We ran PBE0-D3(BJ) on the gas-phase reaction TePh2 → TePh + Ph and found that its Te-C distance to the leaving ligand in the reactant is 2.108 Å, its total Wiberg-Mayer bond order to the leaving ligand is 0.97, its relaxed force constant of the bond that breaks is 241 N/m, its Bader charge on the leaving ligand in the reactant is -0.27 e and its electronic dissociation energy to unrelaxed fragments is 293 kJ/mol.